Simulation summary

HSE predicts that V2MgF6 (C2/m) has a computed direct band gap of 3.94 eV.

HSE gives ZnMg4S5 (P3m1) a computed direct band gap of 2.98 eV, a density of 2.93 g cm⁻³ and an energy relative to competing phases of 68 meV per atom.